Computed values

Crystal; Symmetry; Functional; Colour CIELAB (L*); Colour CIELAB (a*); Colour CIELAB (b*); Colour CIELAB (C*)
Ni2Ge; Pnma; r2SCAN; 77; -2; 7; 7
FeMnB; Cmcm; r2SCAN; 80; 0.00; 5; 5
Fe2Ni9Rh; P4/mmm; r2SCAN; 86; 1; -1; 1
RhFeZr2; P4/mmm; r2SCAN; 79; 3; 5; 6
Zn5Pd5Ca2; Pmmm; r2SCAN; 83; 3; 9; 9
Pd12CuAl3; P4/mmm; r2SCAN; 83; 0.00; 3; 3
PtRhNb2; P4/mmm; r2SCAN; 84; -1; 4; 4
Au3YLa; Cmcm; r2SCAN; 79; 0.00; 11; 11
Ni10GaB3; Fm-3m; r2SCAN; 79; -1; 9; 9
Ni5As4; C2/m; r2SCAN; 80; 1; 7; 7
SnGaIrCa; C2/m; r2SCAN; 75; 5; 6; 8
Pt3LaAs; P4/nmm; r2SCAN; 75; 2; -5; 6
Ni3Si; I4/mmm; r2SCAN; 84; -1; 4; 4
AgMg4Y3; P4/mmm; r2SCAN; 82; 2; 4; 5
AuAg2Sc3; P4/mmm; r2SCAN; 64; 15; -3; 15
AuAgPt6B2; P6/mmm; r2SCAN; 81; 3; 3; 4
Cu4LaAs3; P4/mmm; r2SCAN; 71; 4; 5; 6
Al9HfY2; P4/mmm; r2SCAN; 80; -2; -1; 2
SnPb3Zr5; P63/mcm; r2SCAN; 74; 4; 0.00; 4
NbSrTeO6; P-31c; r2SCAN; 56; 3; 42; 42
Al2Au3Sr3; Cmcm; r2SCAN; 81; 3; 5; 6
ZnRh3Y3; Cmcm; r2SCAN; 77; 3; 2; 4
V4SiC2As; P-6m2; r2SCAN; 78; 0.00; 10; 10
Tl2K2Te2Se; C2/m; r2SCAN+rVV10; 67; 12; 17; 21